First-principles data

formula; space group; case; theory; remark; result
Cl⁻ + MoHCl⁺ (rearranged) ion-pair channel of gas-phase MoHCl2 under electron impact; -; -; PBE0-D3(BJ)//ωB97X-D3(BJ); not checked against measurements; thermochemical onset at 0 K 8.50 eV
reaction 15/4 [AlH(CH3)2]2(g) + TiI4(g) → Al3Ti(s) + 4 Al(CH3)2I(g) + 1/2 AlH2(CH3)(g) + 13/2 CH4(g); -; -; ωB97M(2) with measured sublimation enthalpies and rev-vdW-DF2's formation energy of the solid; the same calculation in ωB97M-V missed its lab check; reaction enthalpy at 298 K -2.85 eV
B-doped wurtzite Al0.67Sc0.33N with B on 12.5% of cation sites; -; no applied stress, one SQS realization with cell contents Al26Sc16B6N48; r²SCAN+rVV10; -; "crystal volume per cation-sublattice site 22.22 Å3; c/a 1.510; average internal structural parameter u 0.4077"
AlRu; Pm-3m; (4 4 -1) free surface, unreconstructed, vicinal to (110), most stable step-edge termination (PBEsol, mid-range chemical potentials), lowest-coordinated atom 7-fold Al, excess of 0.5 Al atoms per period relative to bulk plus terraces; r²SCAN+rVV10 on rescaled PBEsol geometries; not checked against measurements; work function 4.77 eV
wurtzite AlN with 25% Y on the cation sublattice, the Y atoms filling neighboring basal planes in turn; -; unstrained Al36Y12N48 supercell; PBEsol; not checked against measurements; "lattice parameter a 3.251 Å; c 5.292 Å"
wurtzite Ga0.75Sc0.25N with La on 12.5% of the cation sites; -; stress-free, one quasi-random Ga30Sc12La6N48 cell, single domain; LDA; not checked against measurements; "piezoelectric stress constant e33 2.08 C/m²; piezoelectric stress constant e31 -0.64 C/m²; piezoelectric stress constant e15 -0.41 C/m²; piezoelectric stress constant e31,f of a clamped thin film -1.80 C/m²"
amorphous InGaZnO_x (In/Ga/Zn molar ratio 4/1/1); -; O atom (bonded to 2 In and 2 Ga at 1.90 to 2.51 Å), pristine, quenched model 3; LAK on r²SCAN geometries; "such values missed their lab check; a learned potential made the glass"; NQCC C_Q for ¹⁷O 3.50 MHz
Ir(111)/Si-terminated 3C-SiC(111) coincidence interface containing Co; -; one solute atom per 0.77 nm², with SiC strained 1.9% and 1.9% to fit a 4:3 surface-cell match at 30° rotation; r2SCAN; "not checked against measurements; an idealized interface, with no sites tried inside the SiC"; lowest segregation energy, referenced to a substitutional site in bulk Ir (negative values favour segregation) -0.24 eV
α-cristobalite SiO2(101) surface with a single-silanol density of 4.9 nm⁻²; -; "reaction Ru(chd)(CO)3 → Ru(chd)(CO)2* + CO (neutral ligand's displacement; chd = 1,3-cyclohexadiene), 1.63 nm² supercell"; transition-state theory on rev-vdW-DF2//r²SCAN+rVV10; not checked against measurements; "log10 k (s⁻¹) for barrier crossing from the adsorbed state, 100 °C -6.5; log10 k (s⁻¹) for barrier crossing from the adsorbed state, 200 °C -2.2; log10 k (s⁻¹) for barrier crossing from the adsorbed state, 300 °C 0.6; log10 k (s⁻¹) for barrier crossing from the adsorbed state, 400 °C 2.6"
an isolated pair of neutral B and Se atoms; -; lowest electronic state found, head-on collision, by centre-of-mass energy; scalar-relativistic PBE0; not checked against measurements; "r_min(E = 1 eV) 1.323 Å; r_min(E = 3 eV) 1.279 Å; r_min(E = 10 eV) 1.172 Å; r_min(E = 30 eV) 1.005 Å; r_min(E = 100 eV) 0.756 Å; r_min(E = 300 eV) 0.540 Å"
NiAl(110) with 1.1 Cl per nm² on its terrace; -; etch step *AlCl + *Cl → AlCl2(g) (the Al is an adatom, and takes Cl from the terrace), 0.92 nm² cell; r²SCAN+rVV10; not checked against measurements; reaction energy to the adsorbed products, before desorption -0.33 eV
polar o-HfO2 with 6.25% of the cations replaced by Er and 1.56% of the O sites left vacant as compensation; -; (111) thin film under 0% epitaxial strain, equal biaxial, one Hf30Er2O63 SQS supercell, single-domain, Cartesian 1 along the longest lattice vector of the polar cell, 3 along +P with fluorite as the zero of polarization; LDA; not checked against measurements; "C44 89 GPa; C55 89 GPa; C66 128 GPa"